Task: estimate the r2SCAN meta-GGA result for niobium diffusion by exchange with a vacancy in Hf (P6₃/mmc, no. 194) (substitutional on the Hf site, paired with V_Hf).
Answer: local magnetic moment on Nb in the transition state 0 μ_B, defect relaxation volume in the saddle-point configuration -13.1 Å³ and d_min(Nb-Hf) at the TS 2.69 Å